DFT results

With r²SCAN, we obtain for Ba2AuAl2 in C2/c an average Bader charge of Ba of 1.10 e, an average Bader charge of Au of -2.49 e and an average Bader charge of Al of 0.14 e.